Simulation summary

We ran transition-state theory on optB88-vdW//r2SCAN+rVV10 on the reaction Ru(C6H6)(chd) → Ru(chd)* + C6H6* (Ru(C6H6)(chd) = (benzene)(1,3-cyclohexadiene)ruthenium) at a full inhibitor layer of acetic acid (bound by AcOH → C2H3O2* + ½ H2; 5.6 per nm²) on bare TiN(100) (1.78 nm² cell, gas at 10 Pa) (remark: not checked against measurements; from a constrained structure, not a true saddle; the final products' energy is unknown; with estimated vibrations) and found that its log10 of the net rate per site in s⁻¹ at 150 °C, for this reaction in the absence of competing ones is -65.9, its log10 of the net rate per site in s⁻¹ at 250 °C, for this reaction in the absence of competing ones is -53.5 and its log10 of the net rate per site in s⁻¹ at 350 °C, for this reaction in the absence of competing ones is -45.1.